{"formula": "NiAg5", "sg": "Cmmm, No. 65", "xc": "HSE06", "remark": "doubtful: it includes the strain energy of another functional's geometry", "formation energy per atom [eV/atom]": 0.15}
{"formula": "HgPb2SnS4", "sg": "Cmmm, No. 65", "xc": "SCAN", "remark": "doubtful: it includes the strain energy of another functional's geometry", "formation energy per atom [eV/atom]": -0.36}
{"formula": "TaPt3Se6Te2", "sg": "P3m1, No. 156", "xc": "MACE-MPA-0 (machine-learned potential)", "remark": "doubtful: it includes the strain energy of another functional's geometry", "formation energy per atom [eV/atom]": -0.43}
{"formula": "K2Ca2SbBi", "sg": "P4mm, No. 99", "xc": "SCAN+rVV10", "formation energy per atom [eV/atom]": -0.84}
{"formula": "IrCo4Ni2", "sg": "R3m, No. 160", "xc": "MACE-MPA-0 (machine-learned potential)", "formation energy per atom [eV/atom]": 0.07}
{"formula": "Pt6InAl", "sg": "P4/mmm", "xc": "r²SCAN-L", "formation energy per atom [eV/atom]": -0.52}
{"formula": "TiRuIr2Si5", "sg": "P3m1", "xc": "r²SCAN-L", "remark": "doubtful: it includes the strain energy of another functional's geometry", "formation energy per atom [eV/atom]": -0.45}
{"formula": "NaSbTe2", "sg": "R3m, No. 160", "xc": "PBEsol", "formation energy per atom [eV/atom]": -0.42}
{"formula": "ordered Fe3Ga0.5Al0.5", "sg": "P4/mmm, No. 123", "xc": "PBEsol", "formation energy per atom [eV/atom]": -0.16}
{"formula": "Cd2HgMgTe4", "sg": "Cm", "xc": "LDA", "formation energy per atom [eV/atom]": -0.37}
{"formula": "Cd4As3P5", "sg": "P1", "xc": "PBEsol", "formation energy per atom [eV/atom]": -0.07}
{"formula": "Ba2PbO2S2", "sg": "P2_1/m, No. 11", "xc": "SOGGA", "remark": "doubtful: it includes the strain energy of another functional's geometry", "formation energy per atom [eV/atom]": -1.60}
{"formula": "MgZnSi2P4O16", "sg": "C2/m", "xc": "HSE06", "remark": "doubtful: it includes the strain energy of another functional's geometry", "formation energy per atom [eV/atom]": -2.47}
{"formula": "B2Sb3N4P", "sg": "I-4m2, No. 119", "xc": "PET-OMAD-S (machine-learned potential)", "formation energy per atom [eV/atom]": 0.36}
{"formula": "NaInAs", "sg": "C2/m, No. 12", "xc": "PET-MAD-S 1.6 (machine-learned potential)", "formation energy per atom [eV/atom]": -0.49}
{"formula": "Ag6Cu", "sg": "R-3, No. 148", "xc": "PET-MAD-S 1.6 (machine-learned potential)", "formation energy per atom [eV/atom]": 0.05}
{"formula": "Co3PtNi2", "sg": "P3m1, No. 156", "xc": "SevenNet-l3i5 (machine-learned potential)", "formation energy per atom [eV/atom]": 0.05}
{"formula": "NiAu6", "sg": "R-3m, No. 166", "xc": "PET-OMat-S (machine-learned potential)", "formation energy per atom [eV/atom]": 0.05}
{"formula": "Ni3Pd2Al", "sg": "C2/m, No. 12", "xc": "r²SCAN", "formation energy per atom [eV/atom]": -0.19}
{"formula": "C16H14IN3O2", "sg": "P1, No. 1", "xc": "r²SCAN+rVV10", "formation energy per atom [eV/atom]": -0.08}
{"formula": "IrSi2", "sg": "Fm-3m, No. 225", "xc": "r²SCAN", "formation energy per atom [eV/atom]": -0.54}
{"formula": "Cs3ErV2O8", "sg": "P-3m1", "xc": "PBEsol", "formation energy per atom [eV/atom]": -2.57}
{"formula": "Y2VAsO8", "sg": "I-4, No. 82", "xc": "SCAN", "formation energy per atom [eV/atom]": -3.03}
{"formula": "C15H10O2", "sg": "P-1, No. 2", "xc": "r²SCAN", "remark": "doubtful: it includes the strain energy of another functional's geometry", "formation energy per atom [eV/atom]": -0.20}